Calculated properties

compound & space group & case & functional & remark & E$_f$ (close antisite pair) [eV] \\
\hline
Ca$_2$CrN$_3$ & P$\bar{1}$ & pair of Ca_Cr and Cr_Ca antisite defects, charge: 0 & r²SCAN & - & 6.31 \\
TbAu2In & Fm-3m & Au and In on each other's sites, charge: 0 & r²SCAN & - & 1.04 \\
Hg3(BO3)2 & R-3c & B and Hg on each other's sites, charge: 0 & r2SCAN+rVV10 & ends as another defect, in which an exchanged atom lies far from the site that it was given & 3.01 \\
Pr2Pd2In & P4/mbm & In and Pd on each other's sites, charge: 0 & r²SCAN & - & 1.45 \\
NdRhIn$_5$ & P4/mmm & pair of In_Rh and Rh_In antisite defects, charge: 0 & r²SCAN & - & 2.50 \\
oP10-chromium tetraboride & - & pair of B_Cr and Cr_B antisite defects, charge: 0 & r²SCAN & ends as another defect, in which an exchanged atom lies far from the site that it was given & 6.21 \\
molybdenum borocarbide & Cmcm & pair of B_Mo and Mo_B antisite defects, charge: 0 & r²SCAN & ends as another defect, in which an exchanged atom lies far from the site that it was given & 7.59 \\
rhodium(III) oxide(II) & - & pair of O_Rh and Rh_O antisite defects, charge: 0 & r²SCAN & - & 6.34 \\
Ta4NbC4 & I4/m & Nb and Ta on each other's sites, charge: 0 & r²SCAN & - & 0.15 \\
ordered Mg$_{0.125}$Zn$_{0.875}$O & Cm & pair of Mg_Zn and Zn_Mg antisite defects, charge: 0 & r²SCAN & - & 0.00 \\
GeSb$_4$S$_7$ & P2$_1$/m & pair of Ge_Sb and Sb_Ge antisite defects, charge: 0 & r2SCAN+rVV10 & - & -0.07 \\
murchisite (Cr$_5$S$_6$) & P$\bar{3}$1c & pair of Cr_S and S_Cr antisite defects, charge: 0 & r²SCAN & ends as another defect, in which an exchanged atom lies far from the site that it was given & 5.50 \\
tricalcium disilicate & P2$_1$/c & pair of Ca_Si and Si_Ca antisite defects, charge: 0 & r²SCAN & - & 5.11 \\
C49 HfSi2 & Cmcm & Hf and Si on each other's sites, charge: 0 & r²SCAN & - & 3.55 \\
SrV$_4$O$_9$ & P4/n & Sr–V exchange defect, charge: 0 & r2SCAN+U & ends as another defect, in which an exchanged atom lies far from the site that it was given & 2.45 \\
CoAlSi & P2$_1$/m & pair of Al_Si and Si_Al antisite defects, charge: 0 & r²SCAN & - & 0.23 \\
danburite (CaSi$_2$B$_2$O$_8$) & - & pair of B_Si and Si_B antisite defects, charge: 0 & r²SCAN & - & 0.76 \\
Ru$_7$IrO$_{16}$ & Immm & pair of Ir_Ru and Ru_Ir antisite defects, charge: 0 & r²SCAN & - & -0.01 \\
Cu$_2$TiAl & Fm$\bar{3}$m & pair of Al_Cu and Cu_Al antisite defects, charge: 0 & r²SCAN & - & 1.20 \\
Sc$_2$Ni$_2$In & P4/mbm & pair of In_Sc and Sc_In antisite defects, charge: 0 & r²SCAN & - & 1.55 \\
MgCuAl$_2$ & Cmcm & pair of Al_Mg and Mg_Al antisite defects, charge: 0 & r²SCAN & - & 0.93 \\
ZnPtF$_6$ & R$\bar{3}$ & pair of Pt_Zn and Zn_Pt antisite defects, charge: 0 & r²SCAN & - & 3.01 \\
La$_6$WO$_{12}$ & R$\bar{3}$ & pair of La_W and W_La antisite defects, charge: 0 & r²SCAN & - & 1.76 \\
CrB-type yttrium monosilicide & - & pair of Si_Y and Y_Si antisite defects, charge: 0 & r²SCAN & ends as another defect, in which an exchanged atom lies far from the site that it was given & 5.03 \\
MgPt$_5$P & P4/mmm & pair of Mg_Pt and Pt_Mg antisite defects, charge: 0 & r²SCAN & - & 2.33 \\
ErZn$_{11}$Al & C2/m & pair of Al_Zn and Zn_Al antisite defects, charge: 0 & r²SCAN & - & -0.10 \\
Ba$_2$Pd$_2$Al$_3$ & C2/m & pair of Al_Pd and Pd_Al antisite defects, charge: 0 & r²SCAN & - & 0.80 \\
Ag$_2$HgGeS$_4$ & I$\bar{4}$2m & pair of Ag_Hg and Hg_Ag antisite defects, charge: 0 & r²SCAN & - & 0.17 \\
chalcopyrite-type zinc tin antimonide & - & pair of Sn_Zn and Zn_Sn antisite defects, charge: 0 & r2SCAN+rVV10 & - & 0.53 \\
strontium hexagallate magnetoplumbite & - & pair of Ga_Sr and Sr_Ga antisite defects, charge: 0 & r²SCAN & ends as another defect, in which an exchanged atom lies far from the site that it was given & 4.50 \\
Sr$_2$Sn & Pnma & pair of Sn_Sr and Sr_Sn antisite defects, charge: 0 & r²SCAN & - & 4.18 \\
δ-tungsten mononitride & P$\bar{6}$m2 & pair of N_W and W_N antisite defects, charge: 0 & r²SCAN & ends as another defect, in which an exchanged atom lies far from the site that it was given & 4.50 \\